Computed values

* trigonal Ca2 Ir1 Zn6 (P-3m1, no. 164): r2SCAN a-axis lattice constant 5.534 Å, c 6.012 Å, theoretical density 6.921 g/cm3, mean distance to the closest neighbouring atom 2.688 Å